First-principles data

| compound | case | theory | remark | result |
|---|---|---|---|---|
| an O vacancy with added 2 H near the interface of Al2O3 on Ge(001) | 0.4 Å into the amorphous Al2O3 from interface 1, the upper (001) face of Ge against Al2O3 | r2SCAN | one site in one model; one charge is only metastable; the same calculation in HSE06 missed its lab check | -1/-2 trap level above the germanium valence band edge 0.56 eV |
| near-interface H interstitial in GeO2/Ge(110) | host a-GeO2, depth from interface 2: 0.9 Å, bonded neighbors: 1 O at q = +1, 1 O at q = -1 | TASK | one site in one model; a metastable level in HSE06; includes a wider rearrangement of the stack; the H stays a proton, with its electrons on the stack's own atoms; the same calculation in HSE06 missed its lab check | 0/-1 trap level above the germanium valence band edge 0.09 eV |